{"compound": "Hf2 Se3 Te1", "space_group": "P2/m, no. 10", "system": "Te_{Se}[0] (site 3 of 3), 24-atom cell, from the pure elements", "method": "MACE-MPA-0+D3(BJ) (machine-learned potential)", "E_form [eV]": 0.88}
{"compound": "Ca2 Ir3 Ru1 Si4", "space_group": "P-4m2, no. 115", "system": "Ru_{i}[0], 40-atom cell, from the pure elements", "method": "DFT (PBEsol)", "remark": "doubtful", "E_form [eV]": 2.96}
{"compound": "Ag4 Cu1 Mg5", "space_group": "P4/mmm, no. 123", "system": "Va_{Mg}[0] (site 3 of 3), 40-atom cell, from the pure elements", "method": "DFT (PBEsol)", "remark": "doubtful", "E_form [eV]": 1.74}
{"compound": "Bi1 Sb1 Se3", "space_group": "Pmn21, no. 31", "system": "2D form, 2 layers", "method": "HSEsol", "valence band maximum below the vacuum level [eV]": 5.60}
{"compound": "Au1 Ga2 Sc3", "space_group": "P4/mmm, no. 123", "method": "r2SCAN meta-GGA", "unit cell dimension a [angstrom]": 3.378, "cell parameter along the c axis [angstrom]": 9.986, "mass density [g/cm³]": 6.868, "average distance from each atom to its closest neighbor [angstrom]": 2.907, "shortest nearest-neighbor distance [angstrom]": 2.899}
{"compound": "Ga1 O1", "space_group": "P41212, no. 92", "system": "(001) slab, 13.5 Å film", "method": "vdW-DF", "remark": "doubtful: it includes the strain energy of another functional's geometry", "surface energy γ [J/m²]": 1.44}
{"compound": "delta-Pd2Al3", "space_group": "P-3m1, no. 164", "method": "PET-OMat-S (machine-learned potential)", "E_form [eV/atom]": -0.78}
{"compound": "cubic perovskite BaZrO3", "system": "Gd_{Ba}, 12.5% Gd", "method": "r2SCAN meta-GGA", "remark": "doubtful", "net magnetic moment of the simulation cell (spin only) [μ_B]": 6.73, "maximum local spin moment [μ_B]": 6.824}
{"compound": "Ge1 Hf1 Si1 Ta2", "space_group": "Pmc21, no. 26", "method": "SCAN+rVV10", "E_form [eV/atom]": -0.57}
{"compound": "Bi1 N9", "space_group": "P-1, no. 2", "system": "Va_{N}[0] (site 9 of 9), 40-atom cell", "method": "DD-PBE0", "calculated width of the largest electronic gap close to E_F [eV]": 2.050, "calculated HOMO-LUMO gap [eV]": 1.396, "net magnetic moment of the simulation cell (spin only) [μ_B]": 1, "maximum local spin moment [μ_B]": 0.194}
{"compound": "Cu1 Ga3 Ti3", "space_group": "C2/m, no. 12", "system": "(001) slab, 13.4 Å film", "method": "r2SCAN meta-GGA", "WF [eV]": 4.28}
{"compound": "Rb2CdF4", "space_group": "I4/mmm", "method": "PBEsol+D3", "bulk elastic modulus [GPa]": 47}